Calculations on LuOF in #166 with r2SCAN+rVV10 yield a density of 8.69 g/cm³, an energy above competing phases of 125 meV/atom and a cohesive energy of 6.85 eV/atom.
With GGA-PBE, we obtain for intermetallic GdRhAl in #62 a formation energy of -0.88 eV per atom.
With r²SCAN, we obtain for the lithium nickel oxide LiNi$_2$O$_4$ in #10 (remark: the magnetic order is undecided) a net magnetic moment of 0.14 μB per atom.
Calculations on the barium nickel carbide BaNiC$_2$ in #129 with HSE yield a computed least direct gap of 0.88 eV.
With r2SCAN+U+rVV10, we obtain for the sodium vanadium fluoride NaV$_2$F$_7$ in #74 a volume of 14.2 Å³ per atom.
With r²SCAN, we obtain for the iron sulfide Fe$_2$S$_3$ in #81 a volume of 22.4 Å³ per atom.
Calculations on anhydrite (CaSO4) in Cmcm with G₀W₀@r2SCAN yield a least direct gap by G0W0 from r2SCAN of 10.20 eV and an excess of the least direct gap over the band gap by G0W0 from r2SCAN of 0.52 eV.
Calculations on orthorhombic KClO$_4$ with HSE yield a computed least direct gap of 8.18 eV. Experimentally, KClO4 (Pnma) has a band gap of 6.0 eV (approximate value).